{"formula": "Ti2CrCo", "sg": "Fm-3m", "xc": "r²SCAN", "Ti 3d partial density of states at the Fermi level per eV per Ti atom": 0.93, "Cr 3d partial density of states at the Fermi level per eV per Cr atom": 1.01, "Co 3d partial density of states at the Fermi level per eV per Co atom": 0.55}
{"formula": "BiNi₅Sc₁₂", "sg": "Immm", "xc": "r²SCAN", "Sc 3d partial density of states at the Fermi level per eV per Sc atom": 0.81, "Ni 3d partial density of states at the Fermi level per eV per Ni atom": 0.36, "Bi 6s partial density of states at the Fermi level per eV per Bi atom": 0.010, "Bi 6p partial density of states at the Fermi level per eV per Bi atom": 0.13}
{"formula": "Pd2PtAg6", "sg": "C2/m", "xc": "r²SCAN", "Pd 4d partial density of states at the Fermi level per eV per Pd atom": 0.29, "Pt 5d partial density of states at the Fermi level per eV per Pt atom": 0.25, "Ag 4d partial density of states at the Fermi level per eV per Ag atom": 0.042}
{"formula": "Pt₃RuY₂Si₄", "sg": "P-4m2", "xc": "r²SCAN", "Y 4d partial density of states at the Fermi level per eV per Y atom": 0.49, "Ru 4d partial density of states at the Fermi level per eV per Ru atom": 0.38, "Pt 5d partial density of states at the Fermi level per eV per Pt atom": 0.12, "Si 3p partial density of states at the Fermi level per eV per Si atom": 0.19}
{"formula": "Zn₂PdCa₂", "sg": "C2/c", "xc": "r²SCAN", "Ca 3d partial density of states at the Fermi level per eV per Ca atom": 0.56, "Pd 4d partial density of states at the Fermi level per eV per Pd atom": 0.12, "Zn 3d partial density of states at the Fermi level per eV per Zn atom": 0.007}
{"formula": "PdIrLa₂As₂O₂", "sg": "P-4m2", "xc": "r²SCAN", "O 2p partial density of states at the Fermi level per eV per O atom": 0.033}
{"formula": "IrNi₂CoLa₈", "sg": "P2/m", "xc": "r²SCAN", "La 5d partial density of states at the Fermi level per eV per La atom": 0.77, "La 4f partial density of states at the Fermi level per eV per La atom": 0.072, "Co 3d partial density of states at the Fermi level per eV per Co atom": 0.24, "Ni 3d partial density of states at the Fermi level per eV per Ni atom": 0.17, "Ir 5d partial density of states at the Fermi level per eV per Ir atom": 0.11}
{"formula": "V2Rh5Ge", "sg": "Pbam", "xc": "r²SCAN", "V 3d partial density of states at the Fermi level per eV per V atom": 1.65, "Rh 4d partial density of states at the Fermi level per eV per Rh atom": 0.65, "Ge 4s partial density of states at the Fermi level per eV per Ge atom": 0.028, "Ge 4p partial density of states at the Fermi level per eV per Ge atom": 0.10}
{"formula": "InBi₃Te₄", "sg": "Pm", "xc": "r2SCAN+rVV10", "Bi 6s partial density of states at the Fermi level per eV per Bi atom": 0.013, "Bi 6p partial density of states at the Fermi level per eV per Bi atom": 0.12, "In 5s partial density of states at the Fermi level per eV per In atom": 0.22, "In 5p partial density of states at the Fermi level per eV per In atom": 0.046, "Te 5s partial density of states at the Fermi level per eV per Te atom": 0.007, "Te 5p partial density of states at the Fermi level per eV per Te atom": 0.11}
{"formula": "Sn₂AuSe₄", "sg": "Cc", "xc": "r2SCAN+rVV10", "Au 5d partial density of states at the Fermi level per eV per Au atom": 0.090, "Sn 5s partial density of states at the Fermi level per eV per Sn atom": 0.22, "Sn 5p partial density of states at the Fermi level per eV per Sn atom": 0.037, "Se 4p partial density of states at the Fermi level per eV per Se atom": 0.24}
{"formula": "Ta₃SiS₆", "sg": "P6₃/mcm", "xc": "r²SCAN", "Ta 5d partial density of states at the Fermi level per eV per Ta atom": 0.55, "Si 3p partial density of states at the Fermi level per eV per Si atom": 0.062, "S 3p partial density of states at the Fermi level per eV per S atom": 0.081}
{"formula": "Al₅Au₃La₂", "sg": "Ibam", "xc": "r²SCAN", "La 5d partial density of states at the Fermi level per eV per La atom": 0.88, "La 4f partial density of states at the Fermi level per eV per La atom": 0.088, "Au 5d partial density of states at the Fermi level per eV per Au atom": 0.093, "Al 3p partial density of states at the Fermi level per eV per Al atom": 0.32}
{"formula": "SnLi₂", "sg": "Cmcm", "xc": "r²SCAN", "Sn 5s partial density of states at the Fermi level per eV per Sn atom": 0.038, "Sn 5p partial density of states at the Fermi level per eV per Sn atom": 0.36}
{"formula": "Sn₃Ni₂₀B₆", "sg": "Fm-3m", "xc": "r²SCAN", "Ni 3d partial density of states at the Fermi level per eV per Ni atom": 0.72, "Sn 5s partial density of states at the Fermi level per eV per Sn atom": 0.047, "Sn 5p partial density of states at the Fermi level per eV per Sn atom": 0.36, "B 2p partial density of states at the Fermi level per eV per B atom": 0.31}
{"formula": "GaPtRhMn", "sg": "I-4m2", "xc": "r²SCAN", "Mn 3d partial density of states at the Fermi level per eV per Mn atom": 0.078, "Rh 4d partial density of states at the Fermi level per eV per Rh atom": 0.23, "Pt 5d partial density of states at the Fermi level per eV per Pt atom": 0.11, "Ga 4s partial density of states at the Fermi level per eV per Ga atom": 0.010, "Ga 4p partial density of states at the Fermi level per eV per Ga atom": 0.13}
{"formula": "C40 VGe₂", "xc": "r²SCAN", "V 3d partial density of states at the Fermi level per eV per V atom": 0.98, "Ge 4s partial density of states at the Fermi level per eV per Ge atom": 0.010, "Ge 4p partial density of states at the Fermi level per eV per Ge atom": 0.058}
{"formula": "CaFeRuSi2", "sg": "I-4m2", "xc": "r²SCAN", "Ca 3d partial density of states at the Fermi level per eV per Ca atom": 0.18, "Fe 3d partial density of states at the Fermi level per eV per Fe atom": 0.70, "Ru 4d partial density of states at the Fermi level per eV per Ru atom": 0.54, "Si 3p partial density of states at the Fermi level per eV per Si atom": 0.15}
{"formula": "AgPtLa", "sg": "Pmma", "xc": "r²SCAN", "La 5d partial density of states at the Fermi level per eV per La atom": 0.93, "La 4f partial density of states at the Fermi level per eV per La atom": 0.094, "Pt 5d partial density of states at the Fermi level per eV per Pt atom": 0.19, "Ag 4d partial density of states at the Fermi level per eV per Ag atom": 0.033}
{"formula": "Cu3(AsF6)F6", "sg": "Im-3m", "xc": "r²SCAN", "Cu 3d partial density of states at the Fermi level per eV per Cu atom": 1.58, "As 4s partial density of states at the Fermi level per eV per As atom": 0.002, "As 4p partial density of states at the Fermi level per eV per As atom": 0.034, "F 2p partial density of states at the Fermi level per eV per F atom": 0.10}
{"formula": "La₄BaSb₅", "sg": "Immm", "xc": "r2SCAN+rVV10", "Ba 5d partial density of states at the Fermi level per eV per Ba atom": 0.24, "La 5d partial density of states at the Fermi level per eV per La atom": 0.20, "La 4f partial density of states at the Fermi level per eV per La atom": 0.11, "Sb 5s partial density of states at the Fermi level per eV per Sb atom": 0.003, "Sb 5p partial density of states at the Fermi level per eV per Sb atom": 0.79}
{"formula": "Mo₄V₅Nb", "sg": "P4/mmm", "xc": "r²SCAN", "Nb 4d partial density of states at the Fermi level per eV per Nb atom": 0.87, "V 3d partial density of states at the Fermi level per eV per V atom": 0.91, "Mo 4d partial density of states at the Fermi level per eV per Mo atom": 0.53}
{"formula": "Ce2ONSe", "sg": "P3m1", "xc": "r²SCAN", "Ce 5d partial density of states at the Fermi level per eV per Ce atom": 0.054, "Ce 4f partial density of states at the Fermi level per eV per Ce atom": 2.38, "O 2p partial density of states at the Fermi level per eV per O atom": 0.015, "N 2p partial density of states at the Fermi level per eV per N atom": 0.030, "Se 4p partial density of states at the Fermi level per eV per Se atom": 0.024}
{"formula": "IrNi", "sg": "R-3m", "xc": "r²SCAN", "Ni 3d partial density of states at the Fermi level per eV per Ni atom": 1.17, "Ir 5d partial density of states at the Fermi level per eV per Ir atom": 0.89}
{"formula": "Y₅GeBi₄", "sg": "I4/m", "xc": "r2SCAN+rVV10", "Y 4d partial density of states at the Fermi level per eV per Y atom": 0.19, "Ge 4s partial density of states at the Fermi level per eV per Ge atom": 0.002, "Ge 4p partial density of states at the Fermi level per eV per Ge atom": 0.49, "Bi 6s partial density of states at the Fermi level per eV per Bi atom": 0.002, "Bi 6p partial density of states at the Fermi level per eV per Bi atom": 0.28}
{"formula": "Pt₄RuW₅", "sg": "P4/mmm", "xc": "r²SCAN", "W 5d partial density of states at the Fermi level per eV per W atom": 0.61, "Ru 4d partial density of states at the Fermi level per eV per Ru atom": 0.51, "Pt 5d partial density of states at the Fermi level per eV per Pt atom": 0.43}
{"formula": "V5Ge", "sg": "Cmmm", "xc": "r²SCAN", "V 3d partial density of states at the Fermi level per eV per V atom": 0.85, "Ge 4s partial density of states at the Fermi level per eV per Ge atom": 0.014, "Ge 4p partial density of states at the Fermi level per eV per Ge atom": 0.11}
{"formula": "InZr₃Sc₃", "sg": "P6₃/m", "xc": "r²SCAN", "Sc 3d partial density of states at the Fermi level per eV per Sc atom": 0.81, "Zr 4d partial density of states at the Fermi level per eV per Zr atom": 1.11, "In 5s partial density of states at the Fermi level per eV per In atom": 0.032, "In 5p partial density of states at the Fermi level per eV per In atom": 0.34}
{"formula": "Mg2Zr2CuAgAu2", "sg": "P-4m2", "xc": "r²SCAN", "Zr 4d partial density of states at the Fermi level per eV per Zr atom": 1.01, "Cu 3d partial density of states at the Fermi level per eV per Cu atom": 0.12, "Ag 4d partial density of states at the Fermi level per eV per Ag atom": 0.078, "Au 5d partial density of states at the Fermi level per eV per Au atom": 0.077}
{"formula": "NiCuBi2", "sg": "P-3m1", "xc": "r²SCAN", "Ni 3d partial density of states at the Fermi level per eV per Ni atom": 0.40, "Cu 3d partial density of states at the Fermi level per eV per Cu atom": 0.10, "Bi 6s partial density of states at the Fermi level per eV per Bi atom": 0.039, "Bi 6p partial density of states at the Fermi level per eV per Bi atom": 0.40}
{"formula": "V₂CS₂", "sg": "R-3m", "xc": "r2SCAN+rVV10", "V 3d partial density of states at the Fermi level per eV per V atom": 0.58, "C 2p partial density of states at the Fermi level per eV per C atom": 0.074, "S 3p partial density of states at the Fermi level per eV per S atom": 0.16}
{"formula": "Cu₂Hf₄S", "sg": "C2/m", "xc": "r²SCAN", "Hf 5d partial density of states at the Fermi level per eV per Hf atom": 0.86, "Cu 3d partial density of states at the Fermi level per eV per Cu atom": 0.18, "S 3p partial density of states at the Fermi level per eV per S atom": 0.063}
{"formula": "Sn₂AuAgPd", "sg": "P4/nmm", "xc": "r²SCAN", "Pd 4d partial density of states at the Fermi level per eV per Pd atom": 0.20, "Ag 4d partial density of states at the Fermi level per eV per Ag atom": 0.039, "Au 5d partial density of states at the Fermi level per eV per Au atom": 0.092, "Sn 5s partial density of states at the Fermi level per eV per Sn atom": 0.098, "Sn 5p partial density of states at the Fermi level per eV per Sn atom": 0.42}